Calculated properties

Crystal, Symmetry, Case, Functional, Work function [eV]
Ta4NbW intermetallic, P4/mmm, "(1 1 0) slab, d_slab = 4.6 Å", HISS+SOC, 4.80
Mg8La intermetallic, -, "film, in (110) orientation,, ~14 Å thick ({100} of the parent cubic lattice), outermost Mg replaced by Cd", PBEsol, 3.83